Simulation summary

bare α-Al$_2$O$_3$ (0001) substrate, surface Al atom (bonded to 3 O, and to O of the adsorbate; 0.3 Å above the adsorbate-free surface's top heavy atom) beside intact adsorbed HCOOH, coverage 0.73 per nm² by r2SCAN ΔSCF on r2SCAN+rVV10 geometries (remark: at best metastable, as a reacted form is lower) => ΔE$_B$(Al 2p3/2) relative to the substrate line -0.04 eV, ΔBE_initial(Al 2p3/2) vs. substrate peak -0.50 eV, final-state (screening) contribution to the Al 2p3/2 binding energy shift from the substrate line 0.46 eV